Within SCAN+rVV10, tetragonal Ba$_{3}$GaO$_{5}$ [I4/mcm, #140] is found to have an electronic DOS in a window of about ±0.4 eV centered on the Fermi energy of 1.036 states/eV per atom.
Within rSCAN, cubic indium tantalate [F-43m, #216] is found to have a formation energy from the elements of -2.38 eV per atom.